DFT results

| crystal | space group | system | method | remark | result |
|---|---|---|---|---|---|
| Ru (elemental ruthenium) | P63/mmc, No. 194 | Cl-Cl pair (Cl off-centre on a vacant Ru site), 96 atoms in the defect-free supercell | DFT-r2SCAN | not checked against measurements; may include binding to the vacancy beside Cl; the two sharing one site, which wasn't tried, may be lower; only an order of magnitude, with no vibrational entropy | equilibrium log₁₀[c_pair/(c_1 c_2)] in dilute solution at 100 °C (c_1 and c_2 for unpaired atoms, all concentrations per host atom) 16.3; equilibrium log₁₀[c_pair/(c_1 c_2)] in dilute solution at 400 °C (c_1 and c_2 for unpaired atoms, all concentrations per host atom) 9.2 |
| TaN | P-62m | Cu migration by the vacancy mechanism, on Ta's site, paired with a vacancy of Ta | RPBE on r2SCAN geometries | not checked against measurements; may not be converged with the cell's size | vacancy–solute binding energy, positive for attraction -0.34 eV |